Simulation summary

| Formula | Symmetry | Case | Theory | Remark | Surface energy [J m⁻²] |
|---|---|---|---|---|---|
| (001)-oriented K2MoO2S2 surface | #15 | 12.3 Å film | DFT-HSE06 | - | 0.12 |
| (010)-oriented VCo5 surface | #65 | 10.5 Å film | PBEsol+SOC | doubtful | 3.01 |
| (001)-oriented Co5Pt2 surface | #12 | 17.1 Å film | DFT-PBEsol | - | 2.56 |
| RhPtGe | F-43m | (110) surface, 10.1 Å film | MS-PBEl | doubtful: it includes the strain energy of another functional's geometry | 1.70 |